Simulation summary

Compound; Space group; Method; Volume [Å³/atom]
ordered Hf0.5Zr0.5SnS4; C2/m, No. 12; PBEsol; 23
Cs2In3I2Br3; C2/m; PBEsol; 42